Computed values

formula & space group & system & theory & remark & result \\
\hline
Cu1 Ir1 Mo4 Ta1 W1 & Pmm2, No. 25 & +1% biaxial strain in the (010) plane & MACE-MPA-0 (machine-learned potential) & - & energy relative to the unstrained structure 4.644 meV atom⁻¹; average in-plane stress (tensile positive) 4.703 GPa \\
LiO2Cl & Cmcm & - & vdW-DF2 & - & lowest zone-center optical phonon frequency (negative if imaginary) 55.22 cm-1 \\
Ge1 Sc2 Se4 & Fd-3m, No. 227 & - & mBJ & - & hole effective mass mh* harmonically averaged over directions 0.466 mₑ \\
Mn8 Mo1 W3 & P3m1, No. 156 & - & DFT (LDA) & doubtful: it includes the strain energy of another functional's geometry & heat of formation -0.14 eV per atom \\
Ni1 Pd1 Si4 Ti2 & Pm, No. 6 & - & DFT (r2SCAN) & - & heat of formation -0.51 eV per atom \\
Hg2 S2 Se1 Zn1 & Cmc2_1, No. 36 & - & PET-OMat-S (machine-learned potential) & - & isotropic shear modulus μ (Hill approximation) 19.06 GPa; Young's modulus (Voigt–Reuss–Hill average) 50.86 GPa; νH 0.334; vL (polycrystal) 3.414 km/s; speed of sound (shear waves, polycrystal) 1.704 km/s; Debye temperature (elastic) 192.9 K \\
Mo1 Ni1 Si3 Ti1 & Amm2, No. 38 & - & MACE-MPA-0 (machine-learned potential) & without LO-TO splitting & highest Γ-point phonon frequency 299 cm-1 \\
Ga2 S1 Te2 & Imm2, No. 44 & -1.5% biaxial strain in the (100) plane & DFT (PBEsol) & - & effective mass of electrons 0.27 mₑ \\